Computed values

Within PBE, As_S in galena (lead sulfide) in Fm3̄m, No. 225 (on 1 of 16 sublattice sites) is found to have a lattice parameter along the a axis of 6.003 Å, an average nearest-neighbor distance at the 6-coordinate dopant site of 2.998 Å and an atomic volume change ΔΩ/Ω_0 of -0.116 %.

Cr_Nb in niobium phosphide in P6̄m2, No. 187 (25% Cr-doped, under +1.5% (0001) epitaxial strain) was studied in PBEsol, where its lattice parameter along the a axis equals 3.340 Å, its lattice parameter c equals 3.163 Å, its average nearest-neighbor distance at the 6-coordinate dopant site equals 2.458 Å and its atomic volume change ΔΩ/Ω_0 equals -3.652 %.